According to WC, L12 ScPt3 (Pm-3m) has an average DOS within approximately ±0.2 eV of the Fermi level of 0.667 states/eV per atom.
At the PBEsol level, tetragonal LaC2 (I4/mmm) (-1% biaxial strain in the (001) plane) shows an average DOS within approximately ±0.2 eV of the Fermi level of 0.330 states/eV per atom, an average Fermi velocity of 7.451 10⁵ m/s, an intraband plasma frequency ω_p (isotropic average) of 5.848 eV, an intraband plasma energy for polarisation parallel to the basal plane of 5.481 eV, a c-axis unscreened plasma energy of 6.518 eV and a ρ_0λ averaged over transport directions of 12.03 10⁻¹⁶ Ω m².
At the PW91 level, WTiN (#109) shows an average DOS within approximately ±0.2 eV of the Fermi level of 0.567 states/eV per atom.
According to PBEsol+SOC, hexagonal HfB2 (sheared by +3% between the [1-100] and [11-20] axes) has an average DOS within approximately ±0.2 eV of the Fermi level of 0.098 states/eV per atom.